Computed values

SrCaZr2O6 (strontium calcium zirconium oxide) [P4/mmm] / PW91 / calculated band-gap energy: 3.30 eV
ordered GeS0.25Se0.75 [Pm], uniaxial [010] strain of -2.25%, laterally clamped / rev-vdW-DF2 / strain energy: 3.587 meV atom⁻¹ / stress along the uniaxial loading direction (positive for tension): -2.174 GPa
wurtzite CdSe [P63mc], started as Cmc21 / PBE / energy relative to wurtzite: 0.00 meV atom⁻¹
Al4PAs3 [Pmm2], +2.25% biaxial strain in the (001) plane / PBE / calculated E_g^dir: 1.272 eV